Simulation summary

Q: What does r2SCAN+rVV10 give for the reaction [C6H5N]H* + AlMe3 → [C6H5N]AlMe2* + CH4 (AlMe3 = trimethylaluminium) at a full inhibitor layer of aniline (bound by aniline + OH* → C6H6N* + H2O; 4.5 per nm²) on amorphous Al2O3 with 7.2 OH/nm² (1.11 nm² cell) (remark: not checked against measurements; one patch of a glass that a learned potential made; the slab has a lower form)?
A: The saddle-point energy relative to the isolated reactants is 1.52 eV, the activation barrier from the adsorbed state is 2.02 eV, the ΔE_rxn (separated reactants → adsorbed products) is 0.42 eV and the ΔEr for non-interacting reactants going to non-interacting products is 0.01 eV.

Q: What does DFT-r2SCAN give for an O atom (bonded to 3 In and 1 Zn; 3.95 Å from the defect) at interstitial H (charge -1; as a hydroxyl; nearest metals Ga at 2.5 Å, In at 2.7 Å, In at 2.9 Å, In at 2.9 Å and Zn at 3.0 Å) in am-InGaZnO4 (remark: such values missed their lab check; a learned potential made the glass; it may ionize in a larger cell; metals trap two of the electrons, and in HSE06 such forms are almost never as stable as charge +1; includes a lasting rearrangement of the glass)?
A: The ¹⁷O quadrupole coupling constant (C_Q) is 2.51 MHz and the quadrupolar asymmetry is 0.51.

Task: estimate the r2SCAN+rVV10//rev-vdW-DF2 result for atomic H adsorbed on Al-terminated θ-CuAl2(001) precovered with 10.9 N per nm² (1.46 nm² cell) (remark: the same calculation in rev-vdW-DF2 missed its lab check on clean surfaces; the surface itself rearranges; may include a further rebuilding of the surface).
Answer: ΔEf (vs. H2(g)) 0.10 eV and adsorption energy relative to that on the clean surface (positive = destabilized) 0.18 eV

Q: What does DFT-PBEsol give for a single silver atom on the (111) face of copper (remark: the same calculation in r2SCAN+rVV10 missed its lab check on metal adatoms)?
A: The adatom binding energy relative to the free atom (negative = bound) is -2.623 eV.

Q: What does DFT-PBEsol give for diffusion of interstitial tantalum in monoclinic hafnium oxide (P2_1/c) (path: the lowest for long-range travel along one line, charge +2) (remark: a rival form or path lies close; not checked against measurements)?
A: The pressure derivative of the migration barrier, dE_m/dP is 0.3 Å^3.

Q: What does optB88-vdW//rev-vdW-DF2 give for CH3CHC(O)CHCCHC* → CH2CHC(O)CHCCHC* + H* on Ru(0001) (remark: not checked against measurements)?
A: The reaction energy with each species adsorbed separately is -0.38 eV.

Task: estimate the HSE06 + Boltzmann transport with a constant mean free path result for CaCu5-type Cu5La (r2SCAN structure) (remark: not checked against measurements).
Answer: transverse orbital magnetoresistance Δρ/ρ at Bλ = 100 T nm (averaged over three axes) 2.2 %, transverse orbital magnetoresistance Δρ/ρ at Bλ = 1000 T nm (averaged over three axes) 54 %, longitudinal orbital MR (three-axis average, field × mean free path = 100 T nm) 0.98 % and longitudinal orbital MR (three-axis average, field × mean free path = 1000 T nm) 17 %

Task: estimate the DFT-PBEsol result for bcc Mo Σ5 (001) twist grain boundary containing C (one solute atom per 0.99 nm²) (remark: the same calculation in r2SCAN missed its lab check).
Answer: solute binding energy at the most stable site relative to an interstitial site in bulk Mo, negative if bound -2.89 eV

Task: estimate the ωB97M-V//ωB97X-D3(BJ) result for the gas-phase dissociation BMeI2⁺ (rearranged) → BMeI + I⁺ (remark: not checked against measurements).
Answer: 0 K dissociation energy 4.73 eV

Q: What does r2SCAN+rVV10 give for the reaction [S]* + Mo(PhEt)2 → [S]Mo(PhEt)* + PhEt (Mo(PhEt)2 = bis(ethylbenzene)molybdenum) at a full inhibitor layer of butanethiol (bound by BuSH → C4H9* + S* + ½ H2; 2.7 per nm²) on bare W(110) (1.48 nm² cell) (remark: not checked against measurements; from a constrained structure, not a true saddle)?
A: The activation barrier from the adsorbed state is 2.51 eV.

Q: What does DFT-HSE06 give for a near-interface Si dangling bond (three Si–C back bonds) in SiO2/4H-SiC(1-100) after H addition (0.4 Å into the 4H-SiC from interface 2) (remark: one site in one model; a lower structure may be missing; this method missed its lab check)?
A: The defect passivation energy (products minus reactants) for a molecular H2 reservoir, with EF midway between the VBM and CBM of 4H-SiC is -0.67 eV.

Task: estimate the rev-vdW-DF2 result for the reaction Rh(Me-amd)* → Rh(CH3NC(CH3)NCH2)* + H* on Al/Rh-terminated RhAl(110) (Me-amd: N,N'-dimethylacetamidinate) (remark: this method puts whole depositions too far uphill).
Answer: reaction energy with each species adsorbed separately -0.22 eV

Q: What does ωB97M-V//ωB97X-D3(BJ) give for the gas-phase dissociative electron attachment e⁻ + TaO2F → TaOF + O⁻ (remark: not checked against measurements; spin-contaminated)?
A: The thermochemical threshold Eth(0 K) is 5.19 eV.

Task: estimate the LAK on r2SCAN geometries result for an In atom (bonded to 6 O; 2.57 Å from the defect) at interstitial H (charge +1; as a hydroxyl; nearest metals In at 2.4 Å, Ga at 2.5 Å, In at 2.6 Å, Ga at 3.0 Å and Ga at 3.4 Å) in amorphous indium-gallium oxide (1:5 In:Ga) (remark: such values missed their lab check, which had only other elements; a learned potential made the glass).
Answer: ¹¹⁵In quadrupolar coupling constant C_Q 158 MHz

Task: estimate the r2SCAN + T-matrix and Boltzmann transport result for substitutional lithium on the carbon site (Li_C) in 4H-silicon carbide (4H polytype, quasi-cubic (k) C site, charge +3, Li relaxed off the site, like an interstitial beside a vacancy, no free-carrier scattering, 1e20 defects/cm³) (remark: this method missed its lab check on dopants that give free carriers; the defect's scattering is probably a little low).
Answer: in-plane (⊥ c) lattice thermal conductivity at 300 K 172 W/m·K and κL ∥ c at 300 K 157 W/m·K

Task: estimate the DFT-r2SCAN result for Pca2₁ ZrO2 with 6.25% Ge on the cation sites (clamped to the polar phase's (001) plane at -3% biaxial strain, in its own lowest orientation, one quasi-random Zr30Ge2O64 cell) (remark: not checked against measurements).
Answer: shortest pseudocubic lattice parameter 4.901 Å, intermediate pseudocubic lattice parameter 5.159 Å and longest cell edge in the pseudocubic setting 5.365 Å

Task: estimate the DFT-HSE06 result for ZnO (wurtzite), Sn content 4.17% of cation sites, compensating cation vacancies 4.17% of cation sites (stress-free, one quasi-random Zn44Sn2O48 cell) (remark: not checked against measurements).
Answer: kt^2 20.0 %

Task: estimate the optB88-vdW//rev-vdW-DF2 result for the reaction 3 Ir(Me-amd)(CO)2(g) + 5/2 Si2H6(g) → Ir3Si5(s) + 3 CH3CHNCH3(g) + 3 HCN(g) + 6 CO(g) + 9 H2(g) (Me-amd: N,N'-dimethylacetamidinate) (remark: this method missed its lab check, putting depositions too far uphill).
Answer: electronic contribution to the reaction energy 3.59 eV, reaction Gibbs energy at 200 °C with all gaseous species at partial pressures of 1 bar -6.96 eV, reaction Gibbs energy at 300 °C with all gaseous species at partial pressures of 1 bar -8.87 eV and reaction Gibbs energy at 400 °C with all gaseous species at partial pressures of 1 bar -10.78 eV

Task: estimate the r2SCAN-D4//PBE0-D3(BJ) result for the gas-phase reaction Al(C2H5)3 → AlH(C2H5)2 + C2H4 (remark: the same calculation in ωB97M-V missed its lab check on main-group barriers; the saddle lies below the separated products).
Answer: enthalpy barrier at 298 K for one step 105.7 kJ/mol

Task: estimate the scalar-relativistic CCSD(T) result for an isolated Nb⁰–Ta⁰ atom pair (lowest electronic state found, spin-unrestricted) (remark: unlike r2SCAN's).
Answer: number of spin-up minus spin-down electrons with the atoms 1.6 Å apart 0.00

Q: What does DFT-r2SCAN give for an O atom (bonded to 4 In; 3.60 Å from the defect) at an O vacancy (charge 0; the missing O was bonded to 3 In and 1 Zn; nearest metals In at 1.9 Å, In at 2.0 Å, In at 2.4 Å, Zn at 2.7 Å and Ga at 3.6 Å) in a-In–Ga–Zn–O with cation ratio In:Ga:Zn = 4:1:1 (remark: not checked against measurements; a learned potential made the glass; it may ionize in a larger cell; with the core hole its sign may differ)?
A: The ΔEB(O 1s, initial state) with respect to the pristine-film O average is 0.20 eV and the O 1s binding energy shift in the initial-state approximation, relative to the same atom without the defect is 0.01 eV.

Task: estimate the HSE06 ΔSCF on r2SCAN+rVV10 geometries result for a Ru atom (in C5H5Ru; bonded to 5 C, and to 3 Si of the surface) of the adsorbed product of the step Si-H* + RuCp2 → Si-Ru(C5H5)* + CpH on Si(100)-(2×1):H with H–Si–Si–H dimers (coverage 0.85 per nm²) (remark: its lab check passed, but had no case like this; its calibration, in a metal, may not carry over; the product may have lower forms; less sure, as electrons probably drifted into a level that the hole pulls down; less sure for a transition metal in a compound).
Answer: BE(Ru 3d5/2) relative to E_vac of the surface prior to adsorption (single-line experimental calibration) 284.84 eV

Task: estimate the optB88-vdW//PBE0-D3(BJ) result for the gas-phase reaction Al(EtCp) → Al + EtCp (remark: not checked against measurements).
Answer: ΔH_rxn at 298 K 361.9 kJ/mol

Q: What does PBE0-D3(BJ)//ωB97X-D3(BJ) give for the gas-phase dissociative electron attachment e⁻ + SnMe3(NEt2) → SnMe3 + NEt2⁻ (remark: not checked against measurements)?
A: The thermochemical threshold Eth(0 K) is 1.96 eV.

Q: What does r2SCAN + T-matrix and Boltzmann transport give for Sb on Zn's site in wurtzite ZnO (P63mc) (charge +1, no free-carrier scattering, 1e20 defects/cm³) (remark: this method missed its lab check on dopants that give free carriers; the defect's scattering is probably a little low)?
A: The in-plane (⊥ c) lattice thermal conductivity at 300 K is 21.1 W/m·K and the κL ∥ c at 300 K is 24.1 W/m·K.

Q: What does r2SCAN+rVV10//rev-vdW-DF2 give for the reaction SiI2OH* → SiI2* + OH* on Si-terminated tetragonal MoSi2(112) (remark: not checked against measurements; a pose with a barely broken bond is lower)?
A: The reaction energy with each species adsorbed separately is -0.21 eV.

Task: estimate the scalar-relativistic LDA result for an isolated Xe⁰–La⁰ atom pair (lowest electronic state found, head-on collision, by centre-of-mass energy) (remark: not checked against measurements).
Answer: minimum internuclear distance at a collision energy of 1 eV 2.577 Å, minimum internuclear distance at a collision energy of 3 eV 2.341 Å, minimum internuclear distance at a collision energy of 10 eV 2.025 Å, minimum internuclear distance at a collision energy of 30 eV 1.715 Å, minimum internuclear distance at a collision energy of 100 eV 1.354 Å and minimum internuclear distance at a collision energy of 300 eV 1.032 Å

Task: estimate the B2GP-PLYP-D3(BJ)//ωB97X-D3(BJ) result for the gas-phase dissociative electron attachment e⁻ + Ge(OMe)4 → Ge(OMe)3 + OCH3⁻ (remark: not checked against measurements).
Answer: thermochemical threshold Eth(0 K) 2.42 eV

Task: estimate the ωB97M-V//ωB97X-D3(BJ) result for gaseous Hf(MeCp)2⁺ (cation of: bis(methylcyclopentadienyl)hafnium).
Answer: ground state multiplicity M 2

Task: estimate the CCSD(T)//ωB97X-D3(BJ) result for electron-impact dissociative attachment of SnHI2 gas forming SnHI and I⁻ (remark: not checked against measurements).
Answer: thermochemical threshold Eth(0 K) -1.65 eV

Task: estimate the r2SCAN-D4/SMD//B3LYP-D4 result for the aqueous cleavage of the Si-O bond of Si(CH3)2(OSi(CH3)3)-OSi(CH3)3 by acid hydrolysis with H3O⁺ (3 further explicit waters, etchant at 1 mol/L, an alternative to the lowest path found, associative path) (remark: this method missed its lab check; probably too high, as the hydronium must stay beside the bond).
Answer: Δ‡G at 25 °C (greatest increase from the reactants or any preceding local minimum) 99.3 kJ/mol

Q: What does RPBE + transition-state theory with r2SCAN vibrations give for RhSi (Pnma) (0.2 at.% excess Rh) (remark: the same calculation in r2SCAN missed its lab check on diffusion in compounds; a lower path may exist)?
A: The local Arrhenius slope at 300 °C, as an activation energy, of the net-transport (not tracer) diffusivity of Rh in the b direction is 0.74 eV, the log₁₀ of the b-axis Rh diffusivity for net mass transport (not the tracer diffusivity) in cm²/s at 100 °C is -17.1, the log₁₀ of the b-axis Rh diffusivity for net mass transport (not the tracer diffusivity) in cm²/s at 300 °C is -13.6 and the log₁₀ of the b-axis Rh diffusivity for net mass transport (not the tracer diffusivity) in cm²/s at 400 °C is -12.7.